Pt2HfS4Se2 (space group P-3m1) by rev-vdW-DF2 => B0 45 GPa
AlCa3 (space group Pm-3m) by PET-OMat-S (machine-learned potential) => B0 24 GPa
Ca3SeO6 (space group R-3) by DFT (PBEsol) => B0 120 GPa
K2CaCd2Te4 (space group C2/m) by DFT (PBEsol) => B0 20 GPa
PtRhTi2Si2 (space group P-6m2) by SevenNet-l3i5 (machine-learned potential) (remark: doubtful: it relaxed to a cell whose proportions differ from the given one's by over 8%) => B0 176 GPa
Al2LaScSi2 (space group P-3m1) by DFT (PBEsol) => B0 87 GPa
HfSr2S4 (space group I4/mmm) by PET-OMat-S (machine-learned potential) => B0 61 GPa
AlIn2GaO6 (space group P-6m2) by PET-OMat-S (machine-learned potential) => B0 174 GPa
Mn6SSe2Te3 (space group Pm) by MACE-MPA-0 (machine-learned potential) (remark: not the ground state) => B0 40 GPa
GaPt5 (space group P-62m) by DFT (PBEsol) => B0 256 GPa
ZnY2Mg (space group P4/mmm) by MACE-MPA-0 (machine-learned potential) => B0 46 GPa
Pd3MoTi4 (space group P4/mmm) by DFT (PBEsol) => B0 175 GPa